Calculations on anorpiment (As2S3) [P-1] (at 2 GPa) with r²SCAN+D3(BJ) yield a harmonic mean of the directional hole effective masses of 1.154 m₀ and a median energy of optical transitions of 5.164 eV.
With r²SCAN, we obtain for Ba2GaO3Br [P4/nmm] (at 3 GPa) a harmonic mean of the directional hole effective masses of 1.834 m₀.